DFT results

With PET-OMat-S (machine-learned potential), we obtain for a neutral Ga vacancy (site 6 of 7) in InGa7As2Sb6 (space group P1) (32-atom cell, from the pure elements) a defect formation energy of 2.14 eV.

Calculations on SrMg2Au (space group Cmcm) with DFT (PBEsol) yield a lowest optical phonon frequency at Γ (imaginary shown as negative) of 52.53 cm⁻¹.

Calculations on the LaCo2Zn5 (010) surface (space group Immm) (thickness t = 10.8 Å) with r2SCAN+rVV10 yield a near-Fermi-level density of states (DOS, window half-width ≈ 0.2 eV) of 0.540 states/eV per atom.

With hybrid DFT (HSE06), we obtain for Mg3ZnAl (space group C2/m) (remark: doubtful: it includes the strain energy of another functional's geometry) a ΔHf of 0.02 eV atom⁻¹.

Calculations on LaRuFeP2 (space group I-4m2) with hybrid DFT (HSE06) yield a calculated bandgap energy of 0.00 eV.

With DFT (r2SCAN), we obtain for Sc8Si4CN (space group Cmmm) a mass density of 3.193 g/cm3, a ⟨dNN⟩ of 2.370 Å, a unit-cell parameter a of 6.052 Å, a lattice parameter b of 14.14 Å, a c lattice constant of 6.051 Å and an average distance from N to its 6 nearest neighbors of 2.196 Å.

With MS-B86bl, we obtain for a neutral C interstitial in V15Ru (space group Pm-3m) (32-atom cell) a near-Fermi-level density of states (DOS, window half-width ≈ 0.4 eV) of 1.264 states/eV per atom.

Calculations on the V_Al^0 defect in YAu2Al2 (space group I4/mmm) (25-atom supercell, referenced to the pure elements) with DFT (PBEsol) yield a defect formation energy of 1.76 eV.

Calculations on Fe4Pt4Pd2Mn5Ni (space group P2/m) with PET-OMat-S (machine-learned potential) (remark: not the ground state) yield a bulk modulus of 144 GPa.

With r2SCANh, we obtain for the V_S^0 defect (next to 3 Cd and 1 Zn) in CdZn5S2Se4 (space group P3m1) (36-atom host supercell) a calculated widest gap in the density of states around EF of 2.366 eV and a calculated gap between the highest occupied and lowest unoccupied levels of 2.366 eV.

With r2SCAN+rVV10, we obtain for the HfRhNiZn (100) surface (space group I-4m2) (thickness t = 6.0 Å) a near-Fermi-level density of states (DOS, window half-width ≈ 0.2 eV) of 0.678 states/eV per atom.

Calculations on the Ti_W defect in 2H-WTe2 (dopant: Ti, 12.5%) with r2SCAN+rVV10 (remark: doubtful: the moment doesn't fit the electron count, so bands are partly filled on this k-mesh) yield a calculated gap between the highest occupied and lowest unoccupied levels of 0.000 eV.

Calculations on the Zn_i^0 defect in BaZnIn (space group C2/m) (24-atom supercell, referenced to the pure elements) with DFT (PBEsol) yield a defect formation energy of 0.95 eV.

Calculations on Li6Ta6O17N (space group P1) with PBE0 (remark: doubtful) yield a calculated widest gap in the density of states around EF of 3.188 eV.

Calculations on the Ga2AlP3 (010) surface (space group Cc) (thickness t = 17.3 Å) with hybrid DFT (HSE06) yield a calculated bandgap energy of 1.80 eV.

With MACE-MPA-0 (machine-learned potential), we obtain for Li3Ag2O4 (space group C2/m) a V/N of 11.4 A^3/atom.